r²SCAN+rVV10 gives IrRu3 in P63/mmc a density of electronic states g(E) within roughly 0.2 eV on either side of the Fermi level of 0.830 states/eV per atom.

rev-vdW-DF2 predicts that ordered Sn$_{0.4}$Si$_{0.2}$Ge$_{0.4}$ in R3m, No. 160 (external pressure of 6 GPa) has a density of electronic states g(E) within roughly 0.2 eV on either side of the Fermi level of 0.122 states/eV per atom.